First-principles data

## B2 cobalt monoaluminide
BEEF-vdW results
density of states within about 0.4 eV of the Fermi level: 0.523 states/eV per atom

## Ta2WSi2 (P4/mbm)
PBEsol results
density of states within about 0.4 eV of the Fermi level: 0.555 states/eV per atom

## Ti2Ta2AlC3 (P3m1)
WC+SOC results
density of states within about 0.4 eV of the Fermi level: 0.290 states/eV per atom

## Zn3In2Ge3N8 (Cmm2), neutral In-site vacancy (VIn) (site 2 of 2), 32 atoms/cell
HSEsol results
density of states within about 0.4 eV of the Fermi level: 0.148 states/eV per atom

## MnNi4Ge6 (I-42m)
r2SCAN+rVV10 results
density of states within about 0.4 eV of the Fermi level: 0.438 states/eV per atom
spin polarisation near the Fermi level: -11.48 %
largest spin moment on one atom: 4.245 μB

## Ru4Zn2GaGe (P4/mmm), substitutional Si impurity at the Ge site (SiGe), 1/4 substitution
r2SCAN results
density of states within about 0.4 eV of the Fermi level: 0.953 states/eV per atom

## LaIrPdAs2 (P4/nmm), Sn substituting for As (5-fold site), 1 in 16
PBEsol results
remark: doubtful: the differences between the cells may be largely numerical noise or rounding
density of states within about 0.4 eV of the Fermi level: 0.455 states/eV per atom

## Y4Pd3Cu (Pmm2), substitutional Sr impurity at the Y site (SrY) (next to 7 Pd), 1/16 substitution
PBEsol results
density of states within about 0.4 eV of the Fermi level: 0.671 states/eV per atom

## Sc2InC (R-3m)
r2SCAN results
density of states within about 0.4 eV of the Fermi level: 0.443 states/eV per atom

## Mg9AlPd4Cu2 (P1), dopants close together
r2SCAN results
density of states within about 0.4 eV of the Fermi level: 0.317 states/eV per atom

## Ta3W4Mo (P4/mmm), substitutional Zr impurity at the Ta site (ZrTa) (site 2 of 2), 1/12 substitution
HSE06 results
density of states within about 0.4 eV of the Fermi level: 0.511 states/eV per atom

## Zr3Pt5 (P4/mmm), substitutional Sc impurity at the Zr site (ScZr) (14-fold site), 1/12 substitution
PBEsol results
density of states within about 0.4 eV of the Fermi level: 0.471 states/eV per atom

## SrYAu2Al2 (Pmn2_1)
v2-sregTM results
density of states within about 0.4 eV of the Fermi level: 0.567 states/eV per atom

## HfZr3CN3 (P4mm), substitutional W impurity at the Zr site (WZr) (next to 6 N), 1/12 substitution
PBEsol results
density of states within about 0.4 eV of the Fermi level: 0.303 states/eV per atom

## LaPdCd (P31m), neutral Cd-site vacancy (VCd), 27 atoms/cell
r2SCAN results
density of states within about 0.4 eV of the Fermi level: 0.701 states/eV per atom

## BaLaBi (I4/mmm)
OFR2 results
density of states within about 0.4 eV of the Fermi level: 1.153 states/eV per atom

## MgInAl (P4/nmm), neutral Al on the In site (AlIn), 54 atoms/cell
mBEEF results
remark: doubtful
density of states within about 0.4 eV of the Fermi level: 0.450 states/eV per atom

## Pt7Cu2 (P-31m)
TM results
density of states within about 0.4 eV of the Fermi level: 1.084 states/eV per atom

## RhCo3Al4 (P4/mmm), Ni substituting for Rh, 1 in 4
LDA results
density of states within about 0.4 eV of the Fermi level: 0.505 states/eV per atom
net spin moment of the cell: 0.001 μB
largest spin moment on one atom: 0.000 μB

## Sr2MgGa3Sn4 (C222)
TM results
density of states within about 0.4 eV of the Fermi level: 0.368 states/eV per atom

## Sr4PdZn3 (Pmm2)
PBEsol results
density of states within about 0.4 eV of the Fermi level: 0.684 states/eV per atom

## ZrV4Mo (F-43m), Nb substituting for V, 1 in 16
optB86b-vdW results
density of states within about 0.4 eV of the Fermi level: 1.252 states/eV per atom

## Mg2LaSi2 (I4/mmm), substitutional As impurity at the Si site (AsSi), with 6.25% arsenic
rSCAN results
density of states within about 0.4 eV of the Fermi level: 0.391 states/eV per atom

## Ni6AgS8 (R-3), substitutional Cl impurity at the S site (ClS) (next to 1 Ag and 3 Ni), 1/16 substitution
r2SCAN+SOC results
density of states within about 0.4 eV of the Fermi level: 0.561 states/eV per atom

## W4Mo (I4/m)
PBEsol results
density of states within about 0.4 eV of the Fermi level: 0.533 states/eV per atom

## Y2Ni3ZnGa4 (P-4m2), neutral Ni vacancy (5-fold site), 30-atom cell
r2SCAN+rVV10 results
density of states within about 0.4 eV of the Fermi level: 0.583 states/eV per atom

## Ta2Nb4As3P3 (Cm), substitutional Si impurity at the P site (SiP) (next to 5 Nb and 1 Ta), 1/9 substitution
PBEsol results
density of states within about 0.4 eV of the Fermi level: 0.302 states/eV per atom

## Hf6RhSn2 (P-62m), neutral Sn on the Hf site (SnHf) (13-fold site), 27 atoms/cell
PBEsol results
density of states within about 0.4 eV of the Fermi level: 0.766 states/eV per atom

## Ni3W (Pm-3m)
WC results
density of states within about 0.4 eV of the Fermi level: 1.476 states/eV per atom
spin polarisation near the Fermi level: 20.44 %
largest spin moment on one atom: 0.520 μB

## YPd2Al3 (P6/mmm), neutral Pd vacancy, 54-atom cell
PBEsol results
density of states within about 0.4 eV of the Fermi level: 0.426 states/eV per atom

## Hf6TiC7 (R-3m), neutral H in an interstitial position (H(i)), 42 atoms/cell
HSE12 results
density of states within about 0.4 eV of the Fermi level: 0.092 states/eV per atom

## Ca2Au3Bi (P6/mmm), substitutional Mg impurity at the Ca site (MgCa) (next to 8 Au, 4 Bi and 2 Ca), with 25% magnesium
HSE06 results
remark: doubtful
density of states within about 0.4 eV of the Fermi level: 0.272 states/eV per atom